Calculated properties

Task: estimate the r2SCAN + SOC result for electron transport in InTeS (space group #14) (remark: The undoped crystal's own electrons and holes change the coefficient by 10 μV/K or more up to 10¹⁹ per cm³ at 300 K, up to 10²⁰ at 600 K and up to 10²⁰ at 900 K, and the second set's often at heavier doping and lower temperature too. Those values, of which some even have their sign reversed, hang on the gap, and on giving electrons and holes the same relaxation time. r2SCAN usually makes a gap too narrow. HSE06 gives these bands a gap of 0.46 eV).
Answer: peak τ-scaled power factor σS²/τ at 300 K under the constraint abs(S) ≥ 100 μV K⁻¹ 4.1 ×10¹⁰ W/(m K² s) and peak τ-scaled power factor σS²/τ at 900 K under the constraint abs(S) ≥ 100 μV K⁻¹ 21 ×10¹⁰ W/(m K² s)

Q: What does r2SCAN + SOC give for holes in LiNbWO6 (space group P-421m)?
A: The maximum PF/τ at 300 K is 6.0 ×10¹⁰ W/(m K² s), the maximum PF/τ at 600 K is 12 ×10¹⁰ W/(m K² s) and the maximum PF/τ at 900 K is 18 ×10¹⁰ W/(m K² s).

Q: What does HSE06 + SOC give for holes in ZnGeAsP (space group I212121)?
A: The maximum PF/τ at 300 K is 9.9 ×10¹⁰ W/(m K² s), the maximum PF/τ at 600 K is 34 ×10¹⁰ W/(m K² s) and the maximum PF/τ at 900 K is 67 ×10¹⁰ W/(m K² s).

Q: What does r2SCAN + SOC give for holes in Sb2TeSe2 (space group R3m) (remark: The undoped crystal's own electrons and holes change the coefficient by 10 μV/K or more up to 10¹⁹ per cm³ at 600 K and up to 10²⁰ at 900 K, and the second set's often at heavier doping and lower temperature too. Those values hang on the gap, and on giving electrons and holes the same relaxation time. r2SCAN usually makes a gap too narrow. HSE06 gives these bands a gap of 0.32 eV)?
A: The maximum PF/τ at 300 K is 25 ×10¹⁰ W/(m K² s), the maximum PF/τ at 600 K is 57 ×10¹⁰ W/(m K² s) and the maximum PF/τ at 900 K is 90 ×10¹⁰ W/(m K² s).